{"compound": "Sc5Si3", "space_group": "I4/mcm, no. 140", "system": "(101) facet, 7.1 Å film", "method": "HSE06", "calculated VBM–CBM gap [eV]": 0.00, "observed": "bulk Sc5Si3 (P63/mcm): band gap 0 eV (metallic, no gap)"}
{"compound": "Ni6Sb", "space_group": "P4/mmm, no. 123", "method": "MS1", "density of electronic states g(E) within roughly 0.4 eV on either side of the Fermi level [states/eV per atom]": 0.858, "spin polarization around the Fermi energy [%]": -52.44, "largest atomic spin magnetic moment [μ_B]": 0.934}
{"compound": "NbSe5", "system": "freestanding sheet", "method": "r2SCAN", "remark": "doubtful", "work function φ [eV]": 4.37}
{"compound": "AgHg2GaSe4", "space_group": "I-42m", "system": "Bi substituting for Hg, 1 in 8", "method": "r2SCAN", "remark": "doubtful", "substitutional energy [eV]": 1.00}
{"compound": "HfSn3S5Se3", "space_group": "Pm, no. 6", "system": "neutral selenium-on-sulfur antisite defect (Se_S) (site 5 of 5), 36-atom cell, from the pure elements", "method": "SOGGA11", "remark": "doubtful: it includes the strain energy of another functional's geometry", "formation energy [eV]": 0.26}
{"compound": "Hg4TeSO8", "space_group": "P2, no. 3", "system": "freestanding sheet, 1 layer", "method": "rev-vdW-DF2", "energy of cleavage [J m⁻²]": 0.45}
{"compound": "Zn3CoTe4O12", "space_group": "P-1, no. 2", "method": "r²SCAN+rVV10", "largest atomic spin magnetic moment [μ_B]": 2.622, "mixing energy relative to CoTeO3 and ZnTeO3 in the Pnma structure [meV/atom]": 0.033}
{"compound": "TiNb2Ru4Al", "space_group": "R-3m, no. 166", "system": "neutral carbon interstitial (C_i), 32-atom cell, from the pure elements", "method": "MS0", "remark": "doubtful: it includes the strain energy of another functional's geometry", "formation energy [eV]": 0.89}
{"compound": "Pu2O2S", "space_group": "P-3m1, no. 164", "system": "neutral hydrogen interstitial (H_i), 30-atom cell", "method": "PBEsol", "total spin magnetic moment of the cell [μ_B]": 59, "largest atomic spin magnetic moment [μ_B]": 4.189}
{"compound": "ordered SnPtS0.5Se3.5", "space_group": "P1, no. 1", "method": "r²SCAN+rVV10", "cell parameter a [Å]": 5.786, "b-axis length [Å]": 7.491, "lattice parameter c [Å]": 7.491}
{"compound": "LaIr2GaGe", "space_group": "P4/nmm, no. 129", "system": "(100) facet, 10.5 Å film", "method": "r2SCAN", "surface energy σ [J m⁻²]": 1.42}
{"compound": "La2Au3AgAl4", "space_group": "C222", "system": "Sn substituting for Al (site 2 of 3), 1 in 12", "method": "r²SCAN+SOC", "density of electronic states g(E) within roughly 0.4 eV on either side of the Fermi level [states/eV per atom]": 0.473}
{"compound": "Nb4W3C3N4", "space_group": "P3m1, no. 156", "system": "arsenic substituting for nitrogen (As_N) (site 4 of 4), 25% As", "method": "vdW-DF3-opt2", "density of electronic states g(E) within roughly 0.4 eV on either side of the Fermi level [states/eV per atom]": 0.282}
{"compound": "MgPd2", "space_group": "Pnma", "system": "(100) surface, 10.9 Å film", "method": "LDA", "density of electronic states g(E) within roughly 0.2 eV on either side of the Fermi level [states/eV per atom]": 0.412}
{"compound": "MgNiSi", "space_group": "Pnma, no. 62", "system": "(110) facet, 10.1 Å film", "method": "HSE06", "work function φ [eV]": 4.27}
{"compound": "NbIr", "space_group": "Pmma", "system": "(100) surface, 20.5 Å film", "method": "r2SCAN", "density of electronic states g(E) within roughly 0.2 eV on either side of the Fermi level [states/eV per atom]": 0.651}
{"compound": "YGe3", "space_group": "Cmcm, no. 63", "system": "(100) facet, 6.0 Å film", "method": "HSE06", "calculated VBM–CBM gap [eV]": 0.00}
{"compound": "ZnIn4Ga5", "space_group": "P1", "system": "Cd substituting for Ga (site 1 of 5), 1 in 15", "method": "r2SCAN", "substitutional energy [eV]": 0.19}
{"compound": "Pt4Ni3PdAu4Ga4", "space_group": "I4mm, no. 107", "method": "PET-OMat-S (machine-learned potential)", "volume per atom [Å^3/atom]": 14.9}
{"compound": "ordered Hg0.4Zn0.6S0.4Te0.6", "space_group": "Imm2, no. 44", "method": "MS0", "remark": "doubtful: it includes the strain energy of another functional's geometry", "E_f [eV per atom]": -0.39}
{"compound": "LaPdPt3Al3", "space_group": "P2/m, no. 10", "method": "r2SCAN", "average distance between Pt and its 4 nearest neighbours [Å]": 2.589, "average distance between Pd and its 4 nearest neighbours [Å]": 2.538}
{"compound": "Ta2W4CN5", "space_group": "P3m1, no. 156", "system": "neutral vacant nitrogen site (Va_N) (site 5 of 5), 48-atom cell", "method": "TM", "density of electronic states g(E) within roughly 0.4 eV on either side of the Fermi level [states/eV per atom]": 0.384}
{"compound": "Sn5As4P", "space_group": "I4/mmm", "system": "(100) surface, 6.0 Å film", "method": "HISS", "remark": "doubtful: it includes the strain energy of another functional's geometry", "surface energy σ [J m⁻²]": 0.61}
{"compound": "Pd3PtGe2", "space_group": "C2/c, no. 15", "system": "(001) facet, 3.8 Å film", "method": "BLYP", "remark": "doubtful: it includes the strain energy of another functional's geometry", "surface energy σ [J m⁻²]": 0.71}